RPBE on rescaled r²SCAN geometries predicts that a freestanding 0.81-nm-thick (111)-oriented thin film of RhSi in No. 198 (12 atomic layers, unlike faces with the top one Rh-terminated and cut 0.81 Å above the next Si layer) (remark: this method missed its lab check on elements' work functions) has a work function (mean of the top and bottom faces) of 4.69 eV.
DFT (r2SCAN) gives an In atom (bonded to 6 O; 3.64 Å from the defect) at an O vacancy (charge +2; the missing O was bonded to 2 In and 1 Zn; nearest metals In at 1.9 Å, In at 2.3 Å, Zn at 2.4 Å, Ga at 3.4 Å and Ga at 3.5 Å) in amorphous InGaZnO4 (remark: not checked against measurements; a learned potential made the glass; includes a lasting rearrangement of the glass; without the cell's charged background, about 0.2 eV higher per unit of positive charge; with the core hole its sign may differ) an initial-state In 1s binding-energy shift (relative to its element's mean in the defect-free film) of 0.03 eV and an initial-state In 1s binding-energy shift (relative to the same atom without the defect) of 0.09 eV.
DFT (r2SCAN) gives substitutional P on the Sc sublattice at the Σ3 (112)/[1-10] STGB in L1_2 Al3Sc (most stable site, one solute atom per 1.64 nm²) a shortest P-Sc distance from the solute of 2.72 Å, a shortest P-Al distance from the solute of 2.74 Å, a Bader charge of the P solute of -1.71 e and a Voronoi volume of the P solute of 18.4 Å³.
r²SCAN+rVV10 gives wurtzite AlN co-doped with Sr (25% of cation sites) and Zr (25% of cation sites) (stress-free, one quasi-random Al24Sr12Zr12N48 cell) a mean Bader charge of Al of 2.47 e, a mean Bader charge of Sr of 1.43 e, a mean Bader charge of Zr of 2.23 e and a mean Bader charge of N of -2.15 e.
r²SCAN+rVV10//rev-vdW-DF2 gives the H-transfer step from adsorbed BH3 to the Mo(111) surface, BH3* → BH2* + H* (remark: not checked against measurements) a reaction energy (each species adsorbed separately) of -0.31 eV.
PBEsol on rescaled r²SCAN geometries gives a freestanding 0.64-nm-thick (0001)-oriented thin film of Ru in No. 194 (3 atomic layers, with 7.9 F atoms/nm² adsorbed in an ordered layer on the top face, 300 K, current along [1-100]) (remark: not checked against measurements) a ballistic conductance per width (Fermi level shifted by -0.2 eV) of 12.4 G₀/nm, a ballistic conductance per width (Fermi level shifted by -0.1 eV) of 12.1 G₀/nm, a ballistic conductance per width (Fermi level shifted by +0.1 eV) of 12.0 G₀/nm and a ballistic conductance per width (Fermi level shifted by +0.2 eV) of 11.9 G₀/nm.
PBEsol on HSE06 geometries gives C on O's site next to C on Si's site in alpha-quartz SiO2 in P3221 (charge -1, spin 1/2, about C1 symmetry, nucleus: O with 1 C at 1.41 Å and 1 Si at 1.62 Å, 2.45 Å from the atom with the most spin) (remark: this charge is never the stable one) an isotropic ¹⁷O hyperfine coupling a of -23.1 MHz, an axial ¹⁷O hyperfine coupling b (A∥ = a + 2b) of -4.43 MHz, a quadrupole coupling eQVzz/h of ¹⁷O of -9.45 MHz and a net spin on the atom (in its Voronoi cell) of 0.029 electrons.
DFT (r2SCAN) predicts that off-center Cl on the Al site in Al3Pd2 in No. 164 (the 1a Al site) (remark: not checked against measurements) has a formation energy relative to that of Cl's most stable site (extreme Pd-rich limit, where a native defect costs no energy) of 0.90 eV, a formation energy relative to that of Cl's most stable site (extreme Al-rich limit, where a native defect costs no energy) of 2.57 eV and a formation energy relative to that of Cl's most stable site (chemical potentials midway between their two extremes) of 1.69 eV.
LAK with a full core hole on r²SCAN geometries gives an O atom (neighbours In at 2.16 Å (which has 5 O), In at 2.20 Å (5 O), In at 2.22 Å (5 O), In at 2.28 Å (6 O); 2.6 Å from the defect) at an O vacancy (charge +2; the missing O was bonded to 3 In; nearest metals In at 2.2 Å, In at 2.6 Å, In at 2.7 Å, In at 3.4 Å and In at 3.7 Å) in In2O3 with an amorphous structure (1 eV broadening, energy scale calibrated to ZnO's measured peak) (remark: such values missed their lab check; a learned potential made the glass; includes a lasting rearrangement of the glass) an onset of the O K-edge absorption (where the cross-section reaches 0.25 Mb) of 531.06 eV, a centroid of the O K-edge absorption (over 528 to 548 eV) of 538.32 eV, a peak energy of the O K-edge absorption (1st of 3 peaks) of 533.4 eV, a peak energy of the O K-edge absorption (2nd of 3 peaks) of 537.4 eV and a peak energy of the O K-edge absorption (3rd of 3 peaks) of 541.3 eV.
DFT (r2SCAN) predicts that orthorhombic Pca2₁ HfO2 ((001) film at +1% biaxial strain, single domain, axis 1 the long one and 3 along the polarization as counted from fluorite) (remark: not checked against measurements) has an elastic constant C44 of 95 GPa, an elastic constant C55 of 84 GPa and an elastic constant C66 of 126 GPa.
DFT (r2SCAN) predicts that a Zn atom (bonded to 4 O; 3.68 Å from the defect) at an O vacancy holding one H (charge +1; as H on metal; the missing O was bonded to 1 In and 2 Zn; nearest metals Zn at 1.8 Å, In at 2.0 Å, Zn at 3.0 Å, Zn at 3.1 Å and Ga at 3.1 Å) in amorphous In-Ga-Zn oxide (In:Ga:Zn = 1:1:4) (remark: not checked against measurements; a learned potential made the glass; without the cell's charged background, about 0.2 eV higher per unit of positive charge; with the core hole its sign may differ) has an initial-state Zn 1s binding-energy shift (relative to its element's mean in the defect-free film) of 0.32 eV and an initial-state Zn 1s binding-energy shift (relative to the same atom without the defect) of 0.13 eV.
LAK ΔSCF on r²SCAN geometries gives an In atom (neighbours O at 2.06, 2.10, 2.28 and 2.33 Å; H at 1.72 Å; nearest metal Zn at 3.06 Å; 1.72 Å from the defect) at an O vacancy holding two H (charge +2; as one H on metal and a hydroxyl; the missing O was bonded to 2 In and 2 Zn; nearest metals In at 2.0 Å, Zn at 2.5 Å, In at 2.8 Å, Zn at 3.1 Å and Zn at 3.5 Å) in amorphous In-Ga-Zn-O (In:Ga:Zn = 1:1:2) (remark: not checked against measurements; a learned potential made the glass; without the cell's charged background, about 0.2 eV higher per unit of positive charge) a core-level In 3d binding-energy shift (relative to its element's mean in the defect-free film) of 0.24 eV.